Simulation summary

trigonal Al5InP3Sb3 in P3m1, No. 156, under biaxial strain of -0.8% in the (0001) plane | DFT (r2SCAN) | volume 25.3 Å³ per atom
orthorhombic In5N2Sb3 in Imm2, No. 44 | DFT-PBEsol | volume 25.1 Å³ per atom
rhombohedral NbAl2Hf2N5 in R-3m, No. 166 | hybrid DFT (HSE06) | volume 10.2 Å³ per atom
Ta2NbIr3Al3 in Amm2 | DFT-PBEsol | volume 15.4 Å³ per atom
V8W in I4/mmm | hybrid DFT (HSE06) | volume 13.4 Å³ per atom
tetragonal Mn2BaGe2 in I4/mmm, No. 139, ferromagnetic (100) planes stacked antiferromagnetically | DFT (r2SCAN) | volume 22.2 Å³ per atom
MoIr3Co2 in C2/m | MACE-MPA-0 (machine-learned potential) | volume 13.5 Å³ per atom
orthorhombic Bi2TaPO10 in Fmmm, No. 69, at a pressure of 8 GPa | DFT (LDA) | volume 11.9 Å³ per atom